DFT results

[DFT (r2SCAN)] Ga3Pt2Sc3 (P-62m, No. 189): enthalpy of formation = -1.0 eV atom⁻¹
[r2SCAN+U] Fr2NaUCl6 (Fm-3m): enthalpy of formation = -2.3 eV atom⁻¹
[DFT (r2SCAN)] Am4O9Y (Imm2, No. 44): enthalpy of formation = -3.2 eV atom⁻¹
[r2SCAN+U+rVV10] BrCr3I6Se (P3m1, No. 156): enthalpy of formation = -0.6 eV atom⁻¹
[DFT (r2SCAN)] Pd3AgAu (C2/m): enthalpy of formation = -0.1 eV atom⁻¹
[DFT (r2SCAN)] CeZn11 (I41/amd): enthalpy of formation = -0.2 eV atom⁻¹
[DFT (r2SCAN)] Pd6AuBi (P4/mmm): enthalpy of formation = -0.2 eV atom⁻¹
[DFT (r2SCAN)] Hf2Ag3 (P4/nmm): enthalpy of formation = 0.0 eV atom⁻¹